First-principles data

When Co₇Ge₂Si₂ (space group P6̄m2, hexagonal) is calculated with r2SCAN, the lattice constant a is 3.866 Å and the lattice constant c is 10.01 Å.

When the neutral V_Sn defect in Sn₂CaBaO₆ (space group Pmn2₁, orthorhombic) (40-atom simulation cell, with respect to the elemental phases) is calculated with PBEsol, the defect formation energy is 10.67 eV.

When the (110) surface of OsRuTe₄ (space group P2/m, monoclinic) (12.8 Å thick film) is calculated with r2SCAN, the mean distance to the nearest neighbour is 2.583 Å, the distance between the film's outermost nuclei is 10.96 Å and the shortest distance between two atoms is 2.502 Å.

We ran r2SCAN on the (010) surface of Ga2SSeTe (space group Cm) (3.9 Å film) and found that its ionization potential is 5.81 eV.

When the (100) surface of RhRu₅Ta₆ (space group C2/m, monoclinic) (12.5 Å thick film) is calculated with PBEsol, the work function is 4.58 eV.

When PbSn₃Si₂ (space group I4̄m2, tetragonal) is calculated with LDA, the density of states within about 0.4 eV of the Fermi level is 0.129 states/eV per atom.

We ran HISS+SOC on a sheet of PbGeI4 (space group C2/m) (1 layer) and found that its ionization potential is 6.76 eV.

We ran BEEF-vdW on the (100) surface of ZnRb₂AsH (space group P2₁/m, monoclinic) (13.4 Å thick film) and found that its ionization potential is 2.63 eV.

When ZnLa₂Si (space group P2₁/m, monoclinic) is calculated with HSE06, the theoretical band gap is 0.00 eV.

When the Sn_As defect (site 2 of 3) in Pt₄SrAs₆ (space group C2/c, monoclinic) (1 out of 24) is calculated with r²SCAN+D3(BJ), the substitution energy is 1.23 eV.

When MoTiN (space group I4₁md, tetragonal) is calculated with SevenNet-0 (machine-learned potential), the energy of formation is -0.96 eV per atom.

When Ga₂Co₃Fe (space group P4/mmm, tetragonal) is calculated with PBEsol, the energy of formation is -0.23 eV per atom.

We ran MS1 on V₃NbO₁₀ (space group Pm, monoclinic) and found that its hole mass (harmonic mean over directions) is 3.004 m_e.

We ran PBEsol on SnAl₃Zn₄Ca₂ (space group C222, orthorhombic) (remark: doubtful: it relaxed to a cell whose proportions differ from the given one's by over 8%) and found that its bulk modulus is 66 GPa.

When the Fe_Ni defect (site 1 of 3) in Ni₃RhY₄ (space group Pmm2, orthorhombic) (1 out of 12) is calculated with HSE06 (remark: doubtful: it includes the strain energy of another functional's geometry), the substitution energy is 1.42 eV.

When a 2D slab of cobalt(IV) oxide is calculated with HSE06, the largest spin moment on one atom is 1.086 μB.